Simulation summary

Within HSE06 hybrid DFT, interstitial P in cubic BAs (F-43m) (charge -1) (remark: from a small supercell, whose images affect the defect strongly) is found to have a P–As distance to the 2nd nearest As atom of 2.59 Å, a radial P–As force constant kr (2nd closest neighbouring As atom) of 3.8 eV/Å², a separation between phosphorus and its 3rd closest neighbouring arsenic atom of 2.65 Å and a P–As stretching force constant for the 3rd nearest As atom of 4.0 eV/Å².